Task: estimate the rev-vdW-DF2 result for the reaction Mo((CH3)3CN)2Cl2* + H* → Mo((CH3)3CN)2Cl* + HCl* on Mo(110) (remark: this method puts whole depositions too far uphill).
Answer: surface reaction energy ΔE, each adsorbate in its own cell 2.33 eV